Sc2O (I41/amd) | HSE12s | calculated band gap 0.00 eV
Ge2Sb2SeTe4 (Cm), (010) surface, 8.9 Å film | HSEsol | ionization potential 5.05 eV
FeCo (No. 99), neutral Co-site vacancy (V_Co) (site 3 of 4), in the cobalt-rich limit, using a cell of 32 atoms | MACE-MPA-0 (machine-learned potential) | formation energy 1.88 eV
Co2IrTi3 (No. 123), Mn on the Co site (Mn_Co), site fraction 1/8 | DFT (r2SCAN) (remark: doubtful) | net spin moment of the cell 8.363 μB
Tl2GeSe3 (P-1), B substituting for Ge, 1 in 6 | hybrid DFT (HSE06) | calculated widest gap near the Fermi level 1.613 eV | calculated gap between filled and empty levels 0.000 eV [experiment: undoped Tl2GeSe3 (triclinic, P-1): band gap 1.7 eV]
W6TaNb2 (No. 12) | r2SCAN-L | density of states within about 0.4 eV of the Fermi level 0.476 states/eV per atom
PdRbCsS2 (No. 44) | DFT (LDA) | calculated widest gap near the Fermi level 0.902 eV | calculated gap between filled and empty levels 0.902 eV
CuHf6Te2 (No. 189), (10-10) facet, 13.0 Å thick film | DFT-PBEsol | density of states within about 0.2 eV of the Fermi level 1.040 states/eV per atom
TaZr2C2N (No. 156), (11-20) facet, 8.1 Å thick film | hybrid DFT (HSE06) | calculated band gap 0.00 eV
Zr3GeO8 (No. 121), Cu on the Zr site (Cu_Zr) (4-fold site), site fraction 1/12 | DFT-PBEsol | net spin moment of the cell 1 μB | largest spin moment on one atom 0.426 μB
R-phase bismuth ferrite, Ta on the Fe site (Ta_Fe), site fraction 1/6 | DFT (r2SCAN) | substitution energy -3.10 eV
FrCdI3 (C2/m), (001) surface, 12.2 Å film | HISS+SOC | calculated smallest direct gap 4.149 eV